First-principles data

- otherwise H-covered Ge(001) with a (2×1) reconstruction, reaction H* + Br* → HBr(g) (recombinative desorption) at the two atoms of one dimer (Ge-H and Sn-Br), 2.56 nm² cell: HSE06-D3(BJ)//r2SCAN+rVV10 with a ωB97M-V cluster correction (remark: not checked against measurements) E_rxn to fully separated products 2.24 eV, E_rxn, adsorbed final state, no desorption 1.86 eV, E_des of the gaseous product 0.38 eV
- Si(CH3)2* → SiCH3* + CH3* on Pt(111): RPBE//rev-vdW-DF2 (remark: not checked against measurements) ΔE_r (each adsorbed species calculated separately) -0.40 eV
- the reaction AlCl2I* → AlCl2* + I* on Al-terminated NiAl(100): RPBE//rev-vdW-DF2 (remark: this method puts whole depositions too far uphill) ΔE_r (each adsorbed species calculated separately) -0.19 eV
- Co(CO)3(NO)* dissociation into Co(CO)3* and NO* on the Co/Si-terminated CoSi2(110) surface: r2SCAN+rVV10//rev-vdW-DF2 (remark: this method puts whole depositions too far uphill; a bond is so stretched that an adsorbate may be little more than its pieces; a ligand is bound by another atom than usual) ΔE_r (each adsorbed species calculated separately) -0.42 eV
- clean W(110), reaction W(CO)5* → W(CO)4* + CO* (further dissociation; following W(CO)6 → W(CO)5* + CO*; the grafted W is bonded to four W of the surface), 1.13 nm² cell: rev-vdW-DF2//r2SCAN+rVV10 (remark: not checked against measurements) reaction energy 0.23 eV, reaction energy to the product at the most stable site found -0.23 eV
- reaction Ru(tmm)(CO)3* → Ru(CH2C(CH)CH2)(CO)3* + H* on Al/Ru-terminated RuAl(110), tmm: trimethylenemethane: optB88-vdW//rev-vdW-DF2 (remark: this method puts whole depositions too far uphill; a pose with a barely broken bond is lower; a ligand is bound by another atom than usual) ΔE_r (each adsorbed species calculated separately) -1.26 eV
- the reaction Rh(Cp)* + O* → Rh* + cyclo[CH(O)CHCHCHCH]* on Rh(100): RPBE//rev-vdW-DF2 (remark: this method puts whole depositions too far uphill) ΔE_r (each adsorbed species calculated separately) 0.89 eV
- Ti(CH3)Cl2* dissociating to TiCl2* + CH3* on Si/Ti-terminated C54 TiSi2(131) in the a < b < c axis convention: rev-vdW-DF2 (remark: this method puts whole depositions too far uphill) ΔE_r (each adsorbed species calculated separately) -0.16 eV
- the reaction Ru(C6H6)(chd)* → Ru(cyclo[CCHCHCHCHCH])(chd)* + H* on Ru(0001) precovered with 7.5 CO per nm², 1.59 nm² cell, chd: 1,3-cyclohexadiene: optB88-vdW//rev-vdW-DF2 (remark: this method puts whole depositions too far uphill; an adsorbate's ring lies on the surface, and has nearly left its metal) ΔE_r (each adsorbed species calculated separately) -1.52 eV
- surface reaction MoO2I2_ads → MoO2I_ads + I_ads on single-crystal Mo(111): optB88-vdW//rev-vdW-DF2 (remark: this method puts whole depositions too far uphill; a bond is so stretched that an adsorbate may be little more than its pieces; a pose with a barely broken bond is lower) ΔE_r (each adsorbed species calculated separately) -0.16 eV
- α-cristobalite SiO2(101) with 4.9 single silanols per nm², reaction O-SiH2(NHtBu)* + MeOH → O-SiH2(OMe)* + tBuNH2 (co-reactant's ligand exchange; following O-H* + SiH2(NHtBu)2 → O-SiH2(NHtBu)* + tBuNH2; the grafted Si is bonded to one O of the surface), 1.63 nm² cell: r2SCAN+rVV10 (remark: not checked against measurements; the by-product is still bonded) energy of reaction with all products still adsorbed, relative to the isolated reactants -0.42 eV, desorption energy E_des of the gaseous product 0.28 eV
- amorphous InGaZnO4, reaction In-O + H2 → In-H + H-O of one molecule with one In-O bond, at one 2.19 Å bond picked as typical, with the attacked In bonded to 6 O, and the leaving O to 4 In at angles of 108°, 112° and 139° to the bond: r2SCAN on r2SCAN+rVV10 geometries (remark: the same calculation in r2SCAN+rVV10 missed its lab check on reaction energies; a learned potential made the glass; other bonds change too; the search is unsure in glasses with a metal; reducing the cations instead may be far more favourable) product-state energy with the free molecule plus empty glass as the zero of energy (negative = more stable) 1.43 eV
- the reaction AlH2* → AlH* + H* on Al-terminated Ni2Al3(10-11): r2SCAN+rVV10//rev-vdW-DF2 (remark: this method puts whole depositions too far uphill) ΔE_r (each adsorbed species calculated separately) -0.20 eV
- β-ZrF4(100) carrying one extra ZrF4 formula unit, ligand transfer F* + Sn(acac)2 → acac* + SnF(acac), which hands acac to the added Zr atom (originally bonded to 6 F), 1.54 nm² cell: RPBE//r2SCAN+rVV10 (remark: not checked against measurements; the product has a lower form) reaction energy from the separated reactants to the separated products 0.16 eV
- dissociation of adsorbed CH3OH to adsorbed CH3O and H on Ir(211) with 1.6 preadsorbed acetylacetonate ligands per nm², 1.82 nm² cell, acac: acetylacetonate: optB88-vdW//rev-vdW-DF2 (remark: not checked against measurements; the layer has a lower arrangement that the search missed; the search may have missed a lower arrangement of the layer) ΔE_r (each adsorbed species calculated separately) -0.48 eV
- the reaction Si2H6* + Cl* → SiH3SiH2* + HCl* on Si-terminated IrSi(011) (axes b < a < c) precovered with 8.9 Cl per nm², 1.57 nm² cell: r2SCAN+rVV10//rev-vdW-DF2 (remark: not checked against measurements) ΔE_r (each adsorbed species calculated separately) -1.08 eV
- the reaction CH3I* → CH3* + I* on Al/Cu-terminated η2-CuAl(001) (axes b < c < a): optB88-vdW//rev-vdW-DF2 (remark: not checked against measurements) ΔE_r (each adsorbed species calculated separately) -2.07 eV
- Ge(111), with one H on each top Ge atom, etch step (*Ge)3GeH + Br(g) → (*Ge)3Ge• + HBr(g) (Br• taking H), 1.25 nm² cell: HSE06-D3(BJ)//r2SCAN+rVV10 with a CCSD(T) cluster correction (remark: not checked against measurements; without the halogen atom's spin-orbit coupling) reaction energy from separated reactants to separated products -0.69 eV, reaction energy ΔE_r (free reactants to adsorbed products, desorption excluded) -0.85 eV
- surface reaction OCFO_ads → CO2_ads + F_ads on single-crystal Cu(111): rev-vdW-DF2 (remark: not checked against measurements) ΔE_r (each adsorbed species calculated separately) -0.13 eV
- dissociation of SiF2I* into SiF2* and I* on the Si-terminated HfSi(210) surface (lattice parameters b < c < a): r2SCAN+rVV10//rev-vdW-DF2 (remark: not checked against measurements) ΔE_r (each adsorbed species calculated separately) 0.04 eV
- adsorbed AlCl3I → adsorbed AlCl3 + adsorbed I on θ-CuAl2(101) with Al/Cu termination: r2SCAN+rVV10//rev-vdW-DF2 (remark: this method puts whole depositions too far uphill) ΔE_r (each adsorbed species calculated separately) -0.91 eV
- Zn2SiO4 in the amorphous state, reaction Zn-O + H2 → Zn-H + H-O of one molecule with one Zn-O bond, at one 3.4 Å bond picked for a low transition state, with the attacked Zn bonded to 3 O, and the leaving O to 1 Si and 1 Zn at angles of 107° and 120° to the bond: r2SCAN on r2SCAN+rVV10 geometries (remark: the same calculation in r2SCAN+rVV10 missed its lab check on reaction energies; a learned potential made the glass; other bonds change too; the search is unsure in glasses with a metal; reducing the cations instead may be far more favourable; the attacked bond doesn't fully break; counted from a lower form of the glass) product-state energy with the free molecule plus empty glass as the zero of energy (negative = more stable) -0.09 eV
- reaction Hf(cyclo[CCHCHCHCH])(Cp)* → Hf(cyclo[CCHCHCHCH])* + (Cp)* on Hf/N-terminated HfN(100): RPBE//rev-vdW-DF2 (remark: this method puts whole depositions too far uphill) ΔE_r (each adsorbed species calculated separately) 0.70 eV
- reaction TaCp2* + H* → Ta(Cp)* + CpH* on Si-terminated TaSi2(10-12): r2SCAN+rVV10//rev-vdW-DF2 (remark: this method puts whole depositions too far uphill) ΔE_r (each adsorbed species calculated separately) -1.37 eV
- the reaction COH* → CO* + H* on Mo/Si-terminated tetragonal MoSi2(110): RPBE//rev-vdW-DF2 (remark: not checked against measurements) ΔE_r (each adsorbed species calculated separately) -0.86 eV
- reaction ZrCl4* + Al* → ZrCl3* + AlCl* on Al-terminated D023-ZrAl3(110): RPBE//rev-vdW-DF2 (remark: this method puts whole depositions too far uphill) ΔE_r (each adsorbed species calculated separately) 0.59 eV